HSE06 predicts that InAl3STe5 (space group Cm) (at 1.5 GPa) has a calculated E$_g$ (direct) of 1.177 eV and a harmonic mean of the directional hole effective masses of 0.437 m_e.